Computed values

Sr₂RhAu (#38)
functional: r²SCAN
real permittivity ε′ at 633 nm: 0.48
imaginary part of the dielectric constant at a wavelength of 633 nm: 17

La₂Pt₄GaSb₃ (#115)
functional: r²SCAN
real permittivity ε′ at 633 nm: 2.7
imaginary part of the dielectric constant at a wavelength of 633 nm: 17

Cu₆Au₂Ga (#12)
functional: r²SCAN
real permittivity ε′ at 633 nm: -14
imaginary part of the dielectric constant at a wavelength of 633 nm: 13

Sc₂MgC (#166)
functional: r²SCAN
real permittivity ε′ at 633 nm: 4.0
imaginary part of the dielectric constant at a wavelength of 633 nm: 15

Ti₃TaGa₂N₂ (#156)
functional: r²SCAN
real permittivity ε′ at 633 nm: 6.2
imaginary part of the dielectric constant at a wavelength of 633 nm: 22

CaCu₄Sb₂ (#166)
functional: r²SCAN
real permittivity ε′ at 633 nm: 11
imaginary part of the dielectric constant at a wavelength of 633 nm: 19

Zr₄ON₃ (#65)
functional: r²SCAN
real permittivity ε′ at 633 nm: -19
imaginary part of the dielectric constant at a wavelength of 633 nm: 11

Ca₃Ag₂Ge₃ (#63)
functional: r²SCAN
real permittivity ε′ at 633 nm: 8.4
imaginary part of the dielectric constant at a wavelength of 633 nm: 18